DFT results

ZnFe14Ge in Cmmm, orthorhombic by r2SCAN meta-GGA → magnetization M 2.28 μ_B/atom